DFT results

Task: estimate the rev-vdW-DF2 result for the elementary step *Al(C<sub>2</sub>H<sub>5</sub>)<sub>2</sub>(acac) → *Al(C<sub>2</sub>H<sub>5</sub>)<sub>2</sub> + *acac on the Al/Co termination of CoAl(110) (acac: acetylacetonate) (remark: this method missed its lab check; the program warned about an electronic state; DFT didn't follow the whole path).
Answer: activation barrier from the adsorbed reactant 0.92 eV and energy of the transition state relative to the gas-phase reactant -0.99 eV